DFT results

Formula  Symmetry  System  Functional  Remark  Result
FePt2Ni9  Cmmm  +4.5% isotropic strain within the (001) plane  DFT-PBE  -  unit-cell parameter a 5.360 Å; b 16.07 Å; c-axis length 3.398 Å; density 11.06 g/cm3; mean nearest-neighbour distance 2.517 Å; min. Fe–1NN distance 2.473 Å
NaCrO2  C2/m  -1.5% isotropic strain within the (001) plane  DFT-PBEsol  doubtful  m_e* 1.83 m_0
ZnSiO3  Ibam  +2% biaxial strain in the (100) plane  DFT-PBEsol  -  hole effective mass (harmonic mean over directions) 1.593 m_0; strain energy 5.582 meV per atom; average in-plane normal stress (+ tensile, − compressive) 3.273 GPa
MgSnGe2N4  Cm  under 20 GPa  DFT-r2SCAN  -  m_e* 0.63 m_0
ZnB4Ge  Pmmm  -  MACE-MPA-0 (machine-learned potential)  -  atomic volume 9.9 A^3/atom
HfTa2ZrSi4  Pmm2  -  DFT-PBE  -  mean density of states in a window of roughly ±0.2 eV centred on E_F 0.449 states/eV per atom
NaNb4O5F  P4/mmm  -  DFT-r2SCAN  -  atomic volume 12.9 A^3/atom
HfTi3O8  C222  uniaxial strain ∥ [100]: +1.5%  DFT-PBEsol  -  unit-cell parameter a 5.478 Å; b 9.782 Å; c-axis length 5.367 Å; density 5.197 g/cm3; mean nearest-neighbour distance 1.943 Å; min. Ti–1NN distance 1.917 Å